DFT results

1. La4IrO7 (C2/m): r2SCAN, with independent particles film's extinction coefficient k at 248 nm 0.52, film's refractive index n at 248 nm 2.46
2. BaPd<sub>2</sub>In<sub>2</sub> (P4/nmm): r2SCAN, with independent particles film's extinction coefficient k at 248 nm 1.56, film's refractive index n at 248 nm 1.35
3. MnGeO<sub>3</sub> ilmenite: r2SCAN with the gap of HSE06, with independent particles film's extinction coefficient k at 248 nm 0.18, film's refractive index n at 248 nm 2.31
4. Gd<sub>2</sub>MgNi<sub>2</sub> (P4/mbm): r2SCAN, with independent particles film's extinction coefficient k at 248 nm 2.03, film's refractive index n at 248 nm 1.14
5. GaRuO4 (Cmmm): r2SCAN, with independent particles film's extinction coefficient k at 248 nm 1.09, film's refractive index n at 248 nm 2.46
6. V<sub>6</sub>AlGe (Pm-3): r2SCAN, with independent particles film's extinction coefficient k at 248 nm 2.55, film's refractive index n at 248 nm 1.85
7. TiO (P-62m): r2SCAN, with independent particles film's extinction coefficient k at 248 nm 1.57, film's refractive index n at 248 nm 0.66
8. marokite (CaMn<sub>2</sub>O<sub>4</sub>): r2SCAN with the gap of HSE06, with independent particles film's extinction coefficient k at 248 nm 0.56, film's refractive index n at 248 nm 2.51
9. Ag2Sn2Te3 (P21/c): r2SCAN+rVV10, with independent particles film's extinction coefficient k at 248 nm 2.06, film's refractive index n at 248 nm 1.47
10. Fe<sub>11</sub>Ti<sub>5</sub>O<sub>24</sub> (P1): r2SCAN+U with the gap of HSE06, with independent particles film's extinction coefficient k at 248 nm 1.08, film's refractive index n at 248 nm 2.46
11. Sb<sub>3</sub>Se<sub>2</sub> (R-3m): r2SCAN+rVV10, with independent particles film's extinction coefficient k at 248 nm 2.46, film's refractive index n at 248 nm 0.99
12. LiCrMo<sub>2</sub>O<sub>8</sub> (P-1): r2SCAN+U with the gap of HSE06, with independent particles film's extinction coefficient k at 248 nm 0.31, film's refractive index n at 248 nm 2.65